First-principles data

Calculations on the reaction O-H* + Ru(EtCp)2 → O-Ru(EtCp)* + EtCpH (Ru(EtCp)2 = bis(ethylcyclopentadienyl)ruthenium) at a full inhibitor layer of trimethoxy(phenyl)silane (bound by SiPh(OMe)3 + H* → SiC8H11O2* + CH4O; 2.1 per nm²), less one molecule per cell, on amorphous SiO2 surface bearing 4.1 OH groups per nm² (1.45 nm² cell, gas at 10 Pa) with transition-state theory on HSE06-D3(BJ)//r2SCAN+rVV10 (remark: not checked against measurements; one patch of a glass that a learned potential made; the product can fall back, so it assumes a further step that takes 1 s; the reference layer relaxed to a lower form; the slab has a lower form; with estimated vibrations) yield a lg(r_net / s⁻¹) per site, competing pathways excluded, T = 150 °C of -20.9, a lg(r_net / s⁻¹) per site, competing pathways excluded, T = 250 °C of -18.7 and a lg(r_net / s⁻¹) per site, competing pathways excluded, T = 350 °C of -15.6.

Calculations on polar orthorhombic (Pca21) ZrO2 with Sn on 18.8% of the cation sites (stress-free, one quasi-random Zr26Sn6O64 cell, uniform polarization reversal through the tetragonal structure) with LDA (remark: the same calculation in r2SCAN+rVV10 missed its lab check; real films switch at far lower fields) yield an intrinsic Ec from the steepest slope of the path (forward) of 9.6 MV/cm and an Ec,int from the path's maximum slope, backward direction of 8.8 MV/cm.

Calculations on tetragonal (P42/nmc) HfO2 with La on 3.12% of the cation sites and Ta on 3.12% of the cation sites (stress-free, one quasi-random Hf30LaTaO64 cell) with LDA (remark: not checked against measurements; the tetragonal cell is distorted, and is tetragonal only on average) yield an average high-frequency dielectric constant ε∞ of 5.22.

Calculations on the electron-induced dipolar dissociation of gaseous GaCl(OH)2 into Cl⁻ and Ga(OH)2⁺ with B2GP-PLYP-D3(BJ)//ωB97X-D3(BJ) (remark: not checked against measurements) yield a thermodynamic energy threshold E_thr at 0 K of 8.49 eV.

Calculations on B-doped diamond (Fd-3m) with [B] = 2.8×10²¹ cm⁻³ (1.56 at.% on C sites) (periodic array of neutral dopants, at the undoped r2SCAN lattice, no spin-orbit coupling) with LAK on r2SCAN geometries (remark: the same calculation in HSE06 missed its lab check) yield a m_opt (pristine host, rigid-band model, equal hole density) of 0.514 mₑ and a ħω_p (unscreened, undoped host in the RBA, equal hole density) of 2.73 eV.

Calculations on the reaction CH3Cl(g) → CH3* + Cl* (dissociative adsorption; CH3 goes to the C atom and Cl to the Si atom) at an atom of a step's edge and a top atom bonded to it (bare Si and bare C) on otherwise H-passivated 4H-SiC(000-1) surface with bilayer-high steps (2.62 nm² cell) with transition-state theory on RPBE//r2SCAN+rVV10 (remark: r2SCAN+rVV10 missed its lab check on barriers) yield a base-10 logarithm of the per-site rate (s⁻¹, per free site) of barrier crossing from the gas at 1 Torr and 1100 °C of 0.2, a base-10 logarithm of the per-site rate (s⁻¹, per free site) of barrier crossing from the gas at 1 Torr and 1350 °C of 0.8 and a base-10 logarithm of the per-site rate (s⁻¹, per free site) of barrier crossing from the gas at 1 Torr and 1600 °C of 1.3.

With r2SCAN+rVV10, we obtain for the reaction 1/2 S2(g) → S(surface) on S-covered Ni(111) at a coverage of 4.8 S atoms/nm², starting from the clean surface (0.62 nm² cell) (remark: this method missed its lab check) an average reaction energy from zero to this coverage of -2.90 eV and a coverage-averaged reaction energy, 1.6 nm⁻² → this coverage of -2.93 eV.

With r2SCAN, we obtain for Ru impurity at the bcc Mo Σ7 (321)[-111] symmetric tilt GB (substituting for Mo 1.8 Å from the boundary plane, one solute atom per 0.93 nm²) (remark: this method missed its lab check) a solute segregation energy, referenced to a substitutional site in bulk Mo (negative values favour segregation) of -0.73 eV.

With HSE06 on r2SCAN+rVV10 geometries, we obtain for α-PbO2-structured TiO2 with 1 Ti replaced by Ta and 1 O replaced by N in a cell of 8 formula units (lowest arrangement found, stress-free, space group P1) (remark: not checked against measurements; the α-PbO2-type cell's phonons weren't tested) a theoretical energy band gap of 3.54 eV.

Calculations on an O vacancy (charge +1; the missing O was bonded to 4 Zn; nearest metals Zn at 1.9 Å, Zn at 1.9 Å, Zn at 2.0 Å, Zn at 2.1 Å and Zn at 3.5 Å) in amorphous In-Zn oxide (In:Zn = 1:5) with LAK on r2SCAN geometries (remark: not checked against measurements; a learned potential made the glass; it may ionize in a larger cell; this form is never the stable one in HSE06) yield a standard deviation of the full EPR spectrum due to In, Ga and H hyperfine splittings of 6.5 mT, an rms width of the whole ESR spectrum from In, Ga and H hyperfine coupling with the dominant nucleus omitted of 5.1 mT and a spin PR (fraction of the ~150-atom supercell) of 0.102.

Calculations on a Ga atom (bonded to 5 O at 1.86 to 2.09 Å) in amorphous Ga2O3 (a-Ga2O3) (defect-free, quenched sample 3) with r2SCAN with semicore states (remark: such values missed their lab check; a learned potential made the glass) yield a C_Q (e²qQ/h) of ⁷¹Ga of 16.4 MHz.

With scalar-relativistic CCSD(T), we obtain for an isolated neutral B–Ti atom pair (lowest electronic state found, head-on collision, by centre-of-mass energy) (remark: not checked against measurements; less sure, as one determinant describes the pair poorly) a r_min(E = 30 eV) of 0.918 Å.

With r2SCAN, we obtain for Si3Ge (P-4m2) with In on 2.08% of the Ge sites (2.5×10²⁰ cm⁻³) (ordered alloy, periodic array of neutral dopants, at the undoped r2SCAN lattice, no spin-orbit coupling) (remark: not checked against measurements) an energy of the conduction valley at 0.33 of the way from Γ to Z relative to the band edge (undoped host) of 0.189 eV and a change on doping in the energy of the conduction valley at 0.33 of the way from Γ to Z relative to the band edge of -0.009 eV.

Calculations on NO on Ir(111) precovered with 0.25 ML O in fcc sites, (2×2) cell (coverage 0.98 per nm², intact) with RPBE yield a shortest interfacial N-Ir bond, adsorbate N to substrate Ir of 1.77 Å.

Calculations on the band of the symmetric Ru-F stretch of F bonded to three Ru (one mode per cell) at the reacting site after the step MoF6 → MoF5* + F* on pristine Ru(0001) slab (1.0 nm² cell) with r2SCAN+rVV10 (remark: not checked against measurements; the product may have lower forms) yield an integrated IR absorption intensity per cell, polarised along the surface normal of 5.3 km/mol.

Calculations on the gas-phase electron-impact dissociative ionization e + GaH2Br → GaH2⁺ + Br + 2e with CCSD(T)//ωB97X-D3(BJ) (remark: not checked against measurements) yield a thermodynamic energy threshold E_thr at 0 K of 10.96 eV.

With HSE06 (relaxed in HSE06), we obtain for interstitial O in a non-crystalline In-Ga-Zn mixed oxide (In:Ga:Zn = 2:1:3 by moles of metal) (at a site where it rests at charge 0 as a peroxide ion, with O bonded to Zn at 2.14 Å, In at 2.27 Å, In at 2.34 Å, and O bonded to Zn at 2.06 Å, Zn at 2.07 Å, Ga at 2.23 Å, Fermi level at the conduction band minimum, against ½O2) (remark: a learned potential made the glass; not checked against measurements, and a related check on crystals missed; one site in one model) a formation energy of the defect in the 0 charge state of 0.03 eV and a formation energy of the defect in the -1 charge state of 0.35 eV.

Calculations on MoCl5 adsorbed on a full inhibitor layer of butylphosphonic acid (bound by BuPO3H2 + H* → PC4H10O3* + H2; 5.1 per nm²) on H/Si(100)-(2×1) at one H per dimer atom (1.18 nm² cell) with rev-vdW-DF2//r2SCAN+rVV10 (remark: not checked against measurements) yield a molecular adsorption energy (negative if bound) of -0.58 eV.

Calculations on the removal of one fluorine atom from an isolated WFCl5 molecule to leave WCl5 with B2GP-PLYP-D3(BJ)//ωB97X-D3(BJ) (remark: not checked against measurements) yield a bond strength (BDE, 0 K) of 3.87 eV.

With r2SCAN, we obtain for a Cu_Ge center in alpha-germanium (charge -3) a distance of the copper atom from its nominal lattice position of 0.00 Å.

Calculations on the surface dissociation step ScBr2* + * → ScBr* + Br* on Al/Sc-terminated Al3Sc(111) with optB88-vdW//rev-vdW-DF2 (remark: the same calculation in rev-vdW-DF2 missed its lab check) yield an activation barrier relative to the adsorbed reactant of 0.93 eV.

With BEEF-vdW on rev-vdW-DF2 geometries, we obtain for an ordered monolayer of the thiol C8H18S (R-SH → RS* + ½ H2, R = octyl) on pristine (111) facet of Pt (5 molecules per nm², 1 per cell) (remark: not checked against measurements) an energy of reaction per attached molecule starting from the unfunctionalised substrate and the gas (negative if downhill) of -1.39 eV and a bare-substrate work function of 5.92 eV.

With ωB97M-V//ωB97X-D3(BJ), we obtain for gaseous HfMeCl (name: chloro(methyl)hafnium) (remark: not checked against measurements) an ionisation energy (vertical) of 7.33 eV, an adiabatic ionization energy of 6.99 eV, an EA_v of 0.65 eV and an EA_adiab of 0.80 eV.

Calculations on the etch step *Cu + *H → CuH(g) (the Cu is an adatom, and takes H from the terrace) on Cu(111) with 1.1 H per nm² on its terrace (0.88 nm² cell) with RPBE//r2SCAN+rVV10 (remark: not checked against measurements) yield a ΔE to the separated products of 1.77 eV.